Calculated properties

Compound	Space group	Case	Functional	Remark	Net spin moment of the cell [μB]	Largest spin moment on one atom [μB]
Hf2GeSiO8	I-4	Bi incorporated on the Hf sublattice (site 2 of 2), 1 in 4	DFT (PBEsol)	doubtful	0.136	0.028
Al4As3P	P-43m	Ni incorporated on the Al sublattice, 1 in 16	DFT (r2SCAN)	-	3	1.331
orthorhombic barium iodide	-	Se incorporated on the I sublattice (3-fold site), 12.5% Se	DFT (PBEsol)	-	1	0.569
LaTeCl	P4/nmm	Ba substituting for La, 25% Ba	HSEsol	doubtful	0.250	0.052